First-principles data

Li2HgSiO4 in I-42m by r2SCAN → K$_0$ 89 GPa
RbHF2·H2O in No. 7 by r2SCAN → total magnetic moment per atom 0.0 μB per atom
Cs$_5$Pt$_4$Tl in I-4, tetragonal by PBE → atomic volume 41 A^3/atom
Cs6PtSeI2 in P4/nmm by r2SCAN+rVV10 → total magnetic moment per atom 0.0 μB per atom
CdHoNi$_4$ in F-43m, cubic by r2SCAN → atomic volume 14 A^3/atom
Ag$_2$Bi$_2$Li$_2$NiO$_8$ in P2/m, monoclinic by r2SCAN+U → maximum local magnetic moment 1.69 μB, J$_s$ 0.00 T, energy of the lowest non-ferromagnetic order relative to the ferromagnetic state -1 meV per magnetic atom
CeHg$_4$K in F-43m, cubic by PBE → enthalpy of formation -0.1 eV/atom
La3CoSb4Te2 in P4/nmm by r2SCAN → enthalpy of formation -1.2 eV/atom